DFT results

According to r2SCAN meta-GGA, ScFeGa5 in P4/mmm has a bulk modulus K of 92 GPa. According to r2SCAN meta-GGA, RbCaReO<sub>5</sub> in Cmcm has a bulk modulus K of 24 GPa. According to r2SCAN meta-GGA, CsTi<sub>2</sub>TaS<sub>6</sub> in P-6c2 has a bulk modulus K of 34 GPa. According to r2SCAN meta-GGA, LiNiSn in P2<sub>1</sub>/m has a bulk modulus K of 81 GPa.